DFT results

We ran HSE06 on Ba4Cu8Se7Te (Pm) (remark: doubtful: it includes the strain energy of another functional's geometry) and found that its alloy formation enthalpy from the Pnma parent compounds BaCu2Te2 and BaCu2Se2 is 14.47 meV per atom.